DFT results

Crystal & System & Functional & Remark & Lowest-energy charge state with the Fermi level at the Si0.25Ge0.75 valence band edge [e] & Lowest-energy charge state with the Fermi level at the Si0.25Ge0.75 CBM [e] \\
\hline
interstitial H near the interface of SiO2 on relaxed Si0.25Ge0.75(001) & on the amorphous SiO2 side of interface 2 at 1.0 Å, 1 Ge + 1 Si neighbours in the +1 state and 1 Si in the -1 state & DFT-HSE06 & one site in one model; shallow levels aren't counted; its depth differs with its charge & 1 & -1 \\